Calculated properties

B6Ba3Ge2O16 (P-1, triclinic), (001)-plane biaxial strain: -2% | PBEsol | E_strained − E_unstrained 5.398 meV atom⁻¹ | ⟨σ_∥⟩ (tension positive) -3.686 GPa
Pb3ZrTi2O9 (P4/mmm) | PBEsol | average electron effective mass 0.72 mₑ